{"compound": "CaRuPtSi2", "space_group": "I-4m2", "system": "Ge substituting for Si, 1 in 10", "method": "optB88-vdW", "N(E) within ~0.4 eV of EF [states/eV per atom]": 0.343}
{"compound": "Mo₂Ga₂C", "space_group": "P6₃/mmc, #194", "method": "PET-MAD-S 1.6 (machine-learned potential)", "G_VRH [GPa]": 73.19, "Hill-averaged Young's modulus [GPa]": 190.1, "C11 [GPa]": 229.7, "C12 [GPa]": 96.03, "C13 [GPa]": 112.3, "C33 [GPa]": 348.8}
{"compound": "CaMnIrGe₂(100) slab", "space_group": "I-4m2, #119", "system": "4.0 Å film", "method": "r²SCAN+rVV10", "surface energy σ [J/m2]": 1.41}
{"compound": "Ga₄NAs₃", "space_group": "Amm2, #38", "system": "zinc-on-gallium substitution (next to 2 N), 1 in 16", "method": "r²SCAN+SOC", "remark": "doubtful: it includes the strain energy of another functional's geometry", "substitution energy [eV]": 0.04}
{"compound": "PdIn₂", "space_group": "I4/mcm, #140", "system": "neutral indium vacancy, 24-atom cell", "method": "DFT-HSE06", "N(E) within ~0.4 eV of EF [states/eV per atom]": 0.330}
{"compound": "La₆NO₅(010) slab", "space_group": "C2/m, #12", "system": "5.4 Å film", "method": "BEEF-vdW", "E_vac − EF [eV]": 2.75}
{"compound": "Ca₂Ni₂Ge", "space_group": "C2/c, #15", "method": "DFT-PBEsol", "lowest zone-centre optic mode frequency (negative when imaginary) [cm⁻¹]": 103.6}
{"compound": "CsAlSe2", "space_group": "Ama2", "system": "(110) surface, 13.8 Å film", "method": "PET-MAD-S 1.6+D3(BJ) (machine-learned potential)", "surface energy σ [J/m2]": 0.52}
{"compound": "orthorhombic MgSiN2", "space_group": "Pna21", "system": "B substituting for Si, 1 in 8", "method": "MACE-MPA-0+D3(BJ) (machine-learned potential)", "substitution energy [eV]": 2.79}
{"compound": "Ir₄Co", "space_group": "I4/m, #87", "method": "PBEsol+SOC", "calculated VBM–CBM gap [eV]": 0.00}
{"compound": "Y₂Ni₃ZnGa₄", "space_group": "P-4m2, #115", "system": "neutral zinc antisite on the nickel site (4-fold site), 30-atom cell, from the pure elements", "method": "r²SCAN+rVV10", "remark": "doubtful: it includes the strain energy of another functional's geometry", "formation energy [eV]": -0.16}
{"compound": "Ge₇Si₇C₂", "space_group": "P1, #1", "system": "cobalt-on-silicon substitution (site 2 of 7), 1 in 14", "method": "MS0", "calculated HOMO-LUMO energy gap ΔEHL [eV]": 0.000}
{"compound": "Ca₂MnBr₆", "space_group": "C2/m, #12", "system": "2D sheet, 1 layer", "method": "SCAN", "average electron effective mass [m_0]": 1.49}
{"compound": "TiTe₂", "space_group": "P6₃mc, #186", "system": "2D sheet, 1 layer", "method": "DFT (LDA)", "remark": "doubtful: it includes the strain energy of another functional's geometry", "formation energy per atom [eV atom⁻¹]": -0.62}
{"compound": "Hf₃TiIn", "space_group": "Cmcm, #63", "system": "tantalum-on-hafnium substitution (site 2 of 3), 3.33% Ta", "method": "DFT-r2SCAN", "a [angstrom]": 4.136, "cell parameter along the b axis [angstrom]": 22.93, "lattice constant c [angstrom]": 4.404, "average bond length at the dopant site (12 nearest neighbors) [angstrom]": 3.057, "volume change per atom [%]": -0.504}
{"compound": "Ru₂RhAl₃", "space_group": "P4/mmm, #123", "system": "neutral aluminum vacancy (next to 4 Rh and 4 Ru), 24-atom cell", "method": "DFT-r2SCAN", "average outward movement of the atoms coordinating the defect site [angstrom]": -0.043, "maximum host-atom displacement [angstrom]": 0.093}